Computed values

| compound | case | functional | remark | solution energy (taking up rock-salt BaO and giving off monoclinic HfO2) [eV per Ba] | magnitude of the change on doping in the vacuum-level step [eV] |
|---|---|---|---|---|---|
| a free-standing (101) film of 6 cation layers cut from tetragonal (P42/nmc) Hf0.5Zr0.5O2 | indexed on a 3.6 × 3.6 × 5.2 Å cell, Hf and Zr in alternate planes, bare, doped with 1 Ba for Hf and 1 O vacancy per 45 Å² cell, dopants in the middle layers | PBEsol on r²SCAN+rVV10 geometries | not checked against measurements; includes the doped film's leaving its phase | 0.075 | 0.34 |